[SevenNet-0 (machine-learned potential)] KLaHf2O6 (#25): min. optical phonon freq. at Γ (imag. as negative) = 29.00 cm^-1
[DFT (PBE)] Mg2ZnO3 (#164), +3% [0001] uniaxial strain: min. optical phonon freq. at Γ (imag. as negative) = 117.5 cm^-1, one-third of the trace of the high-frequency dielectric tensor = 3.789, directionally averaged long-wavelength refractive index = 1.947, refractive index difference ne − no = 0.000